Calculated properties

Within r2SCAN, orthorhombic Mo$_4$TaTi in Amm2 is found to have a mean density of states in a window of roughly ±0.2 eV centred on E$_F$ of 0.632 states/eV per atom.